DFT results

GGA-PBEsol gives CrGa₄ [No. 12] (+2% (001) biaxial strain) a N(E) within ~0.4 eV of EF of 0.511 states/eV per atom and a max. atomic spin moment ms of 2.752 μB.